Calculated properties

PbSnSi₂O₈ (Cmmm), with the lattice vectors of SnGeSi₂O₈ / HSE06+BSE / real part of the complex refractive index at 589 nm with excitonic effects 1.966
Ga2O3 (R-3), at 9 GPa / HSE06+BSE / real part of the complex refractive index at 589 nm with excitonic effects 1.992 [experiment: Ga2O3 (C2/m) at ambient pressure: refractive index = 1.84 (single crystal, at 980 nm, lower of two values)]